Al1 Cu4 Zr1 (space group F-43m, no. 216) / DFT (r2SCAN) / formation energy per atom -0.21 eV per atom
cristobalite-type boron arsenate, -1.2% (110) biaxial strain / DFT-PBEsol (remark: without LO-TO splitting) / highest-frequency Γ mode without LO–TO splitting 941 1/cm
Hf1 Pt2 Se5 Te1 (space group P3m1, no. 156), -1.6% (0001) biaxial strain / r2SCAN+rVV10 / calculated electronic band gap 0.21 eV
B2 cobalt monosilicide, uniaxially strained by +1% along [001] / hybrid DFT (HSE06) / volume per atom 10.6 A^3/atom
La4 Na2 O1 S11 Ta2 (space group P1, no. 1), external pressure of 1.5 GPa / DFT (r2SCAN) / lattice parameter a 6.436 Å / unit cell dimension b 7.217 Å / unit cell dimension c 9.552 Å / theoretical density 4.986 g cm⁻³ / ⟨d$_{NN}$⟩ 2.470 Å / d$_{min}$(La–first shell) 2.476 Å
Cd4 S1 Se2 Te1 (space group Amm2, no. 38) / hybrid DFT (HSE06) / calculated electronic band gap 1.09 eV
Cd3ZnSe4 (space group R3m), at 3 GPa / r2SCAN+D3(BJ) / calculated electronic band gap 1.18 eV
Hf2 Pd1 W1 (space group Cmmm, no. 65) / DFT (r2SCAN) / lattice parameter a 4.689 Å / unit cell dimension b 4.693 Å / unit cell dimension c 6.599 Å / theoretical density 14.80 g cm⁻³ / ⟨d$_{NN}$⟩ 2.853 Å / mean nearest-neighbour (NN) distance of tungsten for a coordination number of 8 2.840 Å